Calculated properties

Compound  Symmetry  Case  Functional  Remark  Smallest-magnitude principal value of the ²⁷Al hyperfine tensor [MHz]  Intermediate-magnitude principal component of A(²⁷Al) [MHz]  Largest-magnitude principal value of the ²⁷Al hyperfine tensor [MHz]
α-Al2O3  R-3c  Mo on Al's site, charge +1, spin 1, about C1 symmetry, nucleus: Al with 6 O at 1.85 to 1.97 Å, 3.28 Å from the atom with the most spin  HSE06  the isotropic part lacks core polarization  8.58  8.82  11.6
Al1 N1  -  Si_Al-V_N complex, charge +1, spin 1/2, about Cs symmetry, nucleus: Al with 4 N at 1.88 to 1.90 Å, 6.3 Å from the atom with the most spin, mean of 2 alike  HSE06  the isotropic part lacks core polarization  10.1  10.1  13.8